Compound; Space group; System; Method; Surface formation energy [J/m^2]
Zr6MnZn5; Immm; (101) surface, no spin; r2SCAN; 1.9